DFT results

free-standing ZrO2 slab (parent phase: monoclinic P21/c, orientation: (-111), cation layers: 6), bare, doped with 1 Al for Zr and 1 interstitial H per 44 Å² cell, dopants in the middle layers by PBEsol on r2SCAN+rVV10 geometries (remark: not checked against measurements) => Al solution energy with α-Al2O3 and H2O as reactants and monoclinic ZrO2 as product 1.055 eV per Al, abs. change in face-to-face E_vac offset (doped vs. undoped) 0.20 eV
freestanding HfO2 membrane with (100) faces and 6 cation layers, derived from the polar oIII polymorph (Pca2_1), polar axis c, 1×2 cell, bare, doped with 1 Al for Hf and 1 interstitial H per 51 Å² cell, dopants in the middle layers by r2SCAN on r2SCAN+rVV10 geometries (remark: not checked against measurements; the doped film is only metastable) => Al solution energy with α-Al2O3 and H2O as reactants and monoclinic HfO2 as product 0.482 eV per Al, abs. change in face-to-face E_vac offset (doped vs. undoped) 0.09 eV